| Formula | System | Theory | Remark | Quadrupole coupling C_Q of ¹⁷O [MHz] | Field-gradient asymmetry η |
|---|---|---|---|---|---|
| amorphous form of InGaZnO₄ | O atom (neighbours Ga at 1.87 Å (which has 4 O), Ga at 1.87 Å (4 O), In at 2.13 Å (4 O); 2.81 Å from the defect) at an O vacancy holding one H (charge +1; as H on metal; the missing O was bonded to 3 In and 1 Ga; nearest metals In at 2.2 Å, Ga at 2.3 Å, In at 2.3 Å, In at 2.7 Å and Ga at 3.6 Å) | r2SCAN | such values missed their lab check; a learned potential made the glass | 6.89 | 0.26 |